DFT results

Within r2SCANh, SnGa24Ge5O48 (P2/m) is found to have an atomic volume of 10.9 Å³ per atom.
Within r2SCAN, harmonic, InBiS2 (R-3m) is found to have a lowest zone-centre optical mode frequency calculated with r2SCAN (negative if imaginary) of 38 1/cm, a r2SCAN maximum zone-center phonon frequency without the nonanalytic correction of 215 1/cm, a lowest r2SCAN vibrational frequency among modes that double the unit cell (negative for an imaginary mode) of 26 1/cm, a r2SCAN most negative phonon frequency (0 if no imaginary modes) of 0 1/cm, a maximum phonon wavenumber at the r2SCAN level of 231 1/cm and a r2SCAN phonon frequency averaged over all modes of 110 1/cm.
4Hb-tantalum diselenide was studied in r2SCAN+rVV10, where its heat of formation equals -0.93 eV atom⁻¹.
Ag8Al7O16As (P1) was studied in r2SCANh, where its theoretical band gap equals 2.08 eV.
Within r2SCAN+rVV10, Pd5Co3 (P4/mmm) is found to have a mass per unit volume of 10.96 g/cc, a decomposition energy (negative if stable) of 22 meV/atom, an E_coh of 4.65 eV atom⁻¹ and a N(EF) of 0.75 per eV per atom.
SnGa2MgN4 (Pmn21) was studied in r2SCAN+rVV10, where its mass per unit volume equals 5.62 g/cc, its decomposition energy (negative if stable) equals 20 meV/atom and its E_coh equals 4.41 eV atom⁻¹.
Within r²SCAN, the (001) surface plane of Pt2Mo (Immm) is found to have an electron work function of 5.47 eV.
BeMg24Ca7O32 (Cm) was studied in r2SCAN0, where its atomic volume equals 10.2 Å³ per atom.
lithium aluminum selenide (LiAlSe2) (Pna21) was studied in HSE06, where its magnetic moment equals 0.00 Bohr magnetons per atom.
Within r2SCAN+rVV10, the (10-1) surface plane of Tl3GeTe3 (P-1) is found to have a surface formation energy of 0.28 J m-2.
The (001) surface plane of barium digermanate (BaGe2O5) (Cmce) was studied in band alignment in G0W0 (on r2SCAN's bands), where its ionization energy (G0W0) equals 6.50 eV and its EA (G0W0, most stable surface) equals 1.80 eV.
RuHf7Ba16O32 (P4/mmm) was studied in PBE0, where its atomic volume equals 16.5 Å³ per atom.